| Crystal | Space group | System | Method | Remark | Result | measured |
|---|---|---|---|---|---|---|
| orthorhombic MgTe2O5(001)/tetragonal ZrO2(001) interface | - | - | r²SCAN+rVV10 | - | ideal work of separation 0.391 J/m^2; shortest film–substrate distance 2.20 Å; interface dipole -1.72 eV | - |
| orthorhombic NiSi(011)/tetragonal AgGaS2(101) interface | - | - | r²SCAN+rVV10 | - | shortest film–substrate distance 2.17 Å; interface dipole -0.0119 eV | - |
| Mo0.25W0.75Te2/MoTe2 van der Waals heterostructure | - | - | HSE06 with r²SCAN's spin-orbit shift | - | calculated band gap of the bottom layer 1.37 eV; calculated band gap of the top layer 1.22 eV | - |
| fcc Th(100)/monoclinic Bi2In4S9(100) interface | - | - | r²SCAN+rVV10 | this method failed a lab check: work of separation | ideal work of separation 2.74 J/m^2 | - |
| rhombohedral Bi(0001)/cubic SiGe(110) interface | - | - | r²SCAN+rVV10 | this method failed a lab check: work of separation | ideal work of separation 0.840 J/m^2 | - |
| zinc-blende ZnTe(110)/cubic Na2Se(110) heterojunction, coincidence cell 2 | - | - | r²SCAN+rVV10 with HSE06 band edges | - | valence band step from the substrate to the film 0.976 eV; conduction band step from the substrate to the film 0.0628 eV | - |
| rhombohedral ordered In0.2Ga0.8As0.8P0.2 | R3m | - | r²SCAN+rVV10 | - | first-stage gravimetric Mg uptake capacity 5.0 % | - |
| hexagonal SrAgP(10-10) covered by hexagonal Mg(10-11) | - | - | r²SCAN+rVV10 with HSE06 band edges | this method failed a lab check: a barrier's change between two metals on one substrate | electron injection barrier 0.860 eV; hole injection barrier 0.0825 eV | - |
| Mn5Si3-type Y5Si3 | - | (10-12) surface plane | r2SCAN | - | vacuum work function 3.4 eV | Y5Si3 (P63/mcm): work function 3.5 eV |
| orthorhombic Nb4B3C2 | Cmcm | - | r2SCAN | - | magnetization M 0.0 μB per atom | - |
| tetragonal MoO2(100)/tetragonal W2B(101) interface, coincidence cell 2 | - | - | r²SCAN+rVV10 | - | ideal work of separation 3.07 J/m^2; shortest film–substrate distance 1.87 Å; Φ(film) − Φ(substrate) 1.74 eV | - |
| fcc Cu(110)/rhombohedral ZnSnF6(01-12) interface | - | - | r²SCAN+rVV10 | - | shortest film–substrate distance 2.04 Å; interface dipole -1.24 eV | - |
| half-Heusler YPtSb(110) covered by cubic Ca(110) | - | - | r²SCAN+rVV10 with HSE06 band edges | this method failed a lab check: a barrier's change between two metals on one substrate | electron injection barrier 0.642 eV; hole injection barrier 0.000865 eV | - |
| amorphous In0.5Y0.5O0.91N0.39 on 4H-SiC | - | - | r²SCAN with hybrid band edges | a learned potential made the glass | hole injection barrier 1.04 eV | - |
| WSeTe/PtO2 van der Waals heterostructure | - | - | r²SCAN+rVV10 with HSE06 band edges | unreliable, as it has next to no gap | conduction band step from the bottom layer to the top layer 1.29 eV | - |
| hexagonal K3As(0001)/cubic Si(111) interface, coincidence cell 2 | - | - | r²SCAN+rVV10 | - | shortest film–substrate distance 2.35 Å | - |
| cubic V3Si(100)/tetragonal BaTe2(112) interface | - | - | r²SCAN+rVV10 | this method failed a lab check: work of separation | ideal work of separation 2.08 J/m^2 | - |
| tetragonal PdSe(100) covered by tetragonal TaO2(110) | - | - | r²SCAN+rVV10 with HSE06 band edges | this method failed a lab check: a barrier's change between two metals on one substrate | electron injection barrier 0.124 eV; hole injection barrier 0.784 eV | - |
| CaSi/ZrO2 interface | - | - | r²SCAN with HSE06 band edges | a learned potential made the glass; doubtful | hole injection barrier 4.34 eV | - |
| β-K2SO4(001) covered by CsCl-type ThTe(110) | - | - | r²SCAN+rVV10 with HSE06 band edges | this method failed a lab check: a barrier's change between two metals on one substrate | electron injection barrier 0.847 eV; hole injection barrier 6.74 eV | - |
| F-43m CdSe(110) on P-4m2 CdZnTe2(100) [zincblende (110)], fit 3 | - | - | r²SCAN+rVV10 | - | ideal work of separation 0.296 J/m^2; shortest film–substrate distance 2.67 Å; interface dipole 0.128 eV | - |
| Pnma CaSc2O4(100) on F-43m BP(111)B, fit 2 | - | - | r²SCAN+rVV10 | - | ideal work of separation 1.38 J/m^2; shortest film–substrate distance 1.39 Å; interface dipole -3.34 eV | - |
| β′-NbRu(111)/zircon-type TaBO4(110) interface | - | - | r²SCAN+rVV10 | - | shortest film–substrate distance 2.06 Å; interface dipole -0.627 eV | - |
| orthorhombic CsS(101)/cubic InP(110) interface | - | - | r²SCAN+rVV10 | - | ideal work of separation 0.523 J/m^2; shortest film–substrate distance 2.65 Å; interface dipole -3.64 eV | - |